RhCp/Rh(100), supercell area of 1.82 nm² by rev-vdW-DF2 (remark: not checked against measurements) => mean formation energy per adsorbate (0.6 per nm², against Rh(s), CH4(g) and H2(g)) 4.39 eV, mean formation energy per adsorbate (1.1 per nm², against Rh(s), CH4(g) and H2(g)) 4.42 eV, mean formation energy per adsorbate (1.7 per nm², against Rh(s), CH4(g) and H2(g)) 4.40 eV, mean formation energy per adsorbate (2.8 per nm², against Rh(s), CH4(g) and H2(g)) 4.49 eV, mean formation energy per adsorbate (3.3 per nm², against Rh(s), CH4(g) and H2(g)) 4.54 eV, mean formation energy per adsorbate (3.9 per nm², against Rh(s), CH4(g) and H2(g)) 4.68 eV
adsorbed layer of C atoms on Al-terminated Ni2Al3(10-11), supercell area of 1.21 nm² by optB88-vdW//rev-vdW-DF2 (remark: not checked against measurements; the surface itself rearranges; lies above a mixture of thinner and denser layers in rev-vdW-DF2) => mean formation energy per adsorbate (5.8 per nm², against CH4(g) and H2(g)) 1.72 eV, mean formation energy per adsorbate (8.3 per nm², against CH4(g) and H2(g)) 1.85 eV